Simulation summary

MoTaN2 (P-6m2) | r2SCAN+SOC (remark: doubtful: it includes the strain energy of another functional's geometry) | formation energy from the elements: -0.77 eV atom⁻¹
NbTa (Pm-3m) | DFT (PBEsol) | formation energy from the elements: 0.00 eV atom⁻¹
AlPO4 (I-4) | SCAN | formation energy from the elements: -2.96 eV atom⁻¹; vs lab value: AlPO4 (phase not stated): formation enthalpy = -2.9949 eV/atom (single crystal, 298 K)
TiWN (I41md) | r2SCAN meta-GGA | formation energy from the elements: -0.84 eV atom⁻¹
Pd2Rb3CsC4 (Cm) | DFT (PBEsol) | formation energy from the elements: 0.07 eV atom⁻¹
MoHfC (P3m1) | r2SCAN meta-GGA | formation energy from the elements: -0.51 eV atom⁻¹
YScAl2N4 (R-3m) | r2SCAN meta-GGA (remark: doubtful: it includes the strain energy of another functional's geometry) | formation energy from the elements: -1.61 eV atom⁻¹
AlRu2Ta (P4/mmm) | AM05 | formation energy from the elements: -0.64 eV atom⁻¹
NaSr (Pm-3m) | PBE+SOC | formation energy from the elements: -0.02 eV atom⁻¹
Cu3Al (P-6m2) | r2SCAN meta-GGA | formation energy from the elements: -0.06 eV atom⁻¹; vs lab value: Cu3Al (phase not stated): formation enthalpy = -16.8 kcal/mol, or -0.182 eV/atom (298 K)
WTaTiC3 (I4mm) | DFT (PBEsol) | formation energy from the elements: -0.56 eV atom⁻¹
MoVSi (F-43m) | PBE+rVV10L | formation energy from the elements: 0.41 eV atom⁻¹